Computed values

Calculations on tetragonal HgBe2Te3 (space group I-4m2) with r2SCAN+rVV10 yield a calculated electronic band gap of 1.46 eV.